DFT results

monoclinic ScMg4Ca6LiS12 (C2, no. 5)
functional: r2SCAN+rVV10
net magnetization: 0.00 Bohr magnetons per atom

rhombohedral ZrEu4N4 (R-3m, no. 166)
functional: r²SCAN
bulk modulus B0: 70 GPa

trigonal Ti4Pt2N3 (P-3m1, no. 164), (0001) face
functional: r²SCAN
workfunction: 4.33 eV

Rb3NaMg6Sn2O12 (C2/m)
functional: r²SCAN
ρ: 4.89 g/cc
signed distance to the hull of all other phases (positive above): 87 meV atom⁻¹
E_coh: 4.55 eV atom⁻¹

Ti8GeSi7 (Pm)
functional: r²SCAN
modulus of rigidity: 102 GPa
elastic modulus (E): 250 GPa

V4CdC2 (P-3m1)
functional: r²SCAN
cell volume per atom: 12.1 Å³/atom

monoclinic Ca2As2O7 (C2, no. 5)
functional: r2SCAN+rVV10
net magnetization: 0.00 Bohr magnetons per atom

hexagonal Mn5Si3 (P6_3/mcm, no. 193), (10-12) face
functional: r²SCAN
surface energy per unit area: 1.73 J/m2